First-principles data

At the r2SCAN molecular dynamics level, the recoil ejection of Al from the surface of AlN (0001) bearing three F atoms for each four Al atoms of the top layer (single MD trajectory, 18.23 eV outward normal recoil of Al (3 Al-N, 2 Al-F surface bonds, depth 1.69 Å below the top atom), cell area 1.00 nm², 0 K) shows a peak magnitude of the restoring force acting on the Al recoil of 7.26 eV/Å, an upward displacement of the Al atom at maximum force of 0.98 angstrom, an exit angle relative to the surface normal as the aluminum breaks free of 21 °, a tangential kinetic energy of the aluminum atom as it breaks free of the surface of 0.36 eV, a total kinetic energy of the slab atoms at the moment the Al comes clear of 1.83 eV and a maximum substrate atom displacement at the moment of Al escape of 0.84 angstrom.
At the r2SCAN molecular dynamics level, the recoil ejection of Al from the surface of initially bare Al(110), then modified (added O: 8.9 per nm²) (kick along the outward normal to the Al atom, which has 2 Al-Al and 4 Al-O bonds to the surface and lies 0.49 Å below the highest atom, 0.90 nm² cell at 0 K, one trajectory after a recoil of 15.51 eV) shows a peak magnitude of the restoring force acting on the Al recoil of 5.08 eV/Å, an upward displacement of the Al atom at maximum force of 1.61 angstrom, an exit angle relative to the surface normal as the aluminum breaks free of 11 °, a tangential kinetic energy of the aluminum atom as it breaks free of the surface of 0.07 eV, a total kinetic energy of the slab atoms at the moment the Al comes clear of 2.94 eV and a maximum substrate atom displacement at the moment of Al escape of 1.37 angstrom.